First-principles data

When an S vacancy with added Cl near the interface of amorphous HfO2 on monolayer WS2 (at a depth of 1.5 Å in single-layer WS2 from interface 1) is calculated with HSE06+D3(BJ) (remark: one site in one model; includes a wider rearrangement of the stack; its depth differs with its charge; this method missed its lab check), the thermodynamic charge transition level ε(+1/-1) relative to the valence band maximum of monolayer WS2 is 1.50 eV, the thermodynamic charge transition level ε(-1/-2) relative to the valence band maximum of monolayer WS2 is 1.52 eV and the thermodynamic charge transition level ε(-2/-3) relative to the valence band maximum of monolayer WS2 is 2.07 eV.